Computed values

compound & space group & case & theory & average distance from Sc to its 3 nearest neighbors [Å] & average distance from Lu to its 3 nearest neighbors [Å] \\
\hline
LuScNAs & P2/m & superlattice, 1/1 stacking & DFT-r2SCAN & 2.429 & 2.393 \\